step in which adsorbed H2O and adsorbed Cl react to give adsorbed HCl and adsorbed OH on Mo(110)
functional: RPBE//rev-vdW-DF2
remark: not checked against measurements
reaction energy E_rxn, non-interacting separate adsorbates: 1.10 eV

bare Ru(0001), adsorbed product of the step SiMe3* → SiMe2* + Me* (earlier: SiMe3(NMe2) dissociates at its bond to NMe2), coverage 0.99 per nm²
functional: r2SCAN on r2SCAN+rVV10 geometries
remark: the product may have lower forms
work function Φ of the adsorbate/substrate system: 3.74 eV

In2O3 with an amorphous structure, In atom (neighbours O at 2.03, 2.05, 2.06 and 2.12 Å; nearest metal In at 3.33 Å; 2.32 Å from the defect) at an O vacancy (charge +2; the missing O was bonded to 4 In; nearest metals In at 2.2 Å, In at 2.3 Å, In at 2.3 Å, In at 2.7 Å and In at 3.6 Å)
functional: r2SCAN ΔSCF
remark: not checked against measurements; a learned potential made the glass; includes a lasting rearrangement of the glass; without the cell's charged background, about 0.2 eV higher per unit of positive charge
In 3d chemical shift in binding energy, referenced to the average of all In sites in the defect-free film: 0.08 eV

neutral V atom interacting with a neutral La atom in vacuum, lowest electronic state found, classical scattering, repulsive part of the potential, vs. center-of-mass energy
functional: scalar-relativistic LDA
remark: not checked against measurements
transport cross section at 100 eV: 4.22 Å²
transport cross section at 300 eV: 2.70 Å²
transport cross section at 1000 eV: 1.46 Å²
transport cross section at 3000 eV: 0.770 Å²

O3 on the GaN(0001) surface with 3/4 ML OH and 1/4 ML H2O on the top Ga atoms, non-dissociative adsorption, θ = 0.95 nm⁻²
functional: r2SCAN+rVV10
remark: not checked against measurements; the slab has an unscreened polarization field; the surface is metastable, as it has a lower form
adsorbate binding energy E_b (more negative = stronger binding): -0.32 eV

interstitial Cs in a-SiN:H with 20 at.% H, electron chemical potential at midgap
functional: r2SCAN+rVV10 on r2SCAN geometries
remark: not checked against measurements; the glass is a bond-switching model; the guest binds to a flaw of the glass in some cells
ground-state charge state: 1 e

a free-standing (101) film of 8 cation layers cut from polar orthorhombic (Pca21) Hf0.5Zr0.5O2, polar axis c, Hf and Zr in alternate planes, at +3% biaxial strain, bare
functional: one-shot HSE06 on r2SCAN+rVV10 orbitals and geometries
remark: not checked against measurements; includes the effect of the field from its faces' net charge; it may have no barrier to the lower form; only metastable
(E_slab − N·E_bulk)/(2A), with E_bulk at the same strain as the slab: 1.590 J/m²
energy with respect to strain-free monoclinic bulk (P21/c): 611.8 meV per cation

β-Si3N4(0001) termination carrying 6.0 NH2 + 6.0 NH per nm², C atom (in C7H13HfN2; bonded to H, 2 C and Hf; one of 5 alike) of the adsorbed product of the step N-Hf(C5H5)(NMe2)2* + NH3 → N-Hf(C5H5)(NH2)(NMe2)* + HNMe2 (earlier: HfCp(NMe2)3 binds at N-H and loses NMe2 as HNMe2), adsorbate coverage of 0.67 per nm²
functional: r2SCAN on r2SCAN+rVV10 geometries
remark: the product may have lower forms
net Bader charge of the carbon atom in the ground state: -0.09 e
q_Bader(C) with the core hole (hole charge included): -1.28 e
increase in the adsorbate's Bader electron population with the core hole (an overestimate of the charge transfer): 0.14
range (max − min) of C 1s shifts over like atoms in the initial-state approximation: 0.12 eV

the reaction CHOH* → HCO* + H* on Al/Ir-terminated IrAl(110)
functional: RPBE//rev-vdW-DF2
remark: not checked against measurements
reaction energy E_rxn, non-interacting separate adsorbates: -0.52 eV

gas-phase dissociation CuMe → Cu + CH3
functional: PBE0-D3(BJ)//ωB97X-D3(BJ)
remark: not checked against measurements
BDE(0 K): 2.30 eV

gas-phase ligand-exchange pathway from Ir(acac)(CO)2 + SiH2Cl2 to IrCl(CO)2 + SiH2ClOC(CH3)(CHC(CH3)(O)), acac: acetylacetonate
functional: ωB97X-D3(BJ)
interatomic distance R(Ir-Cl) of the newly created bond in the first product: 2.23 Å
Ir–Cl Mayer bond order in the first product (new bond): 0.98
first product's Hirshfeld charge on iridium: 0.11 e
length of the newly formed Si–O bond in the second product: 1.72 Å
Mayer bond order (MBO) of the newly formed Si–O bond in the second product: 1.38
charge on the silicon centre in the second product by Hirshfeld partitioning: 0.35 e

gas-phase reaction HfMe4 + H2O → HfMe3(OH) + CH4
functional: transition-state theory on CCSD(T)//PBE0-D3(BJ)
remark: not checked against measurements; a structure keeps a stray imaginary mode; the reactants first form a complex; the barrier from the reactants' complex may be much higher
log10(k′/s⁻¹), with k′ the pseudo-first-order rate constant at 100 Pa co-reactant and 200 °C: 3.7
log10(k′/s⁻¹), with k′ the pseudo-first-order rate constant at 100 Pa co-reactant and 300 °C: 3.6
log10(k′/s⁻¹), with k′ the pseudo-first-order rate constant at 100 Pa co-reactant and 400 °C: 3.6